TiAl (P4/mmm), L10 structure, in uniaxial strain normal to (110), lateral lattice held by DFT (r2SCAN) (remark: past the first instability in r2SCAN) → in-plane normal stress (along [001], at the highest stress, positive in tension) 16.7 GPa, in-plane normal stress (perpendicular to [001] in the plane, at the highest stress, positive in tension) 11.5 GPa, shortest Ti-Ti distance (among the unstrained crystal's neighbours, at the highest stress) 2.81 Å, longest Ti-Ti distance (among the unstrained crystal's neighbours, at the highest stress) 3.65 Å, shortest Al-Al distance (among the unstrained crystal's neighbours, at the highest stress) 2.81 Å, longest Al-Al distance (among the unstrained crystal's neighbours, at the highest stress) 3.65 Å
RuSi (Pm3̄m), (111) biaxial tension, equal in-plane strains, zero out-of-plane normal stress by DFT (r2SCAN) (remark: past the first instability in r2SCAN) → in-plane normal stress (along [1-10], at the highest stress, positive in tension) 36.2 GPa, in-plane normal stress (perpendicular to [1-10] in the plane, at the highest stress, positive in tension) 36.2 GPa, shortest Ru-Si distance (among the unstrained crystal's neighbours, at the highest stress) 2.32 Å, longest Ru-Si distance (among the unstrained crystal's neighbours, at the highest stress) 2.96 Å, shortest Ru-Ru distance (among the unstrained crystal's neighbours, at the highest stress) 3.25 Å, longest Ru-Ru distance (among the unstrained crystal's neighbours, at the highest stress) 3.25 Å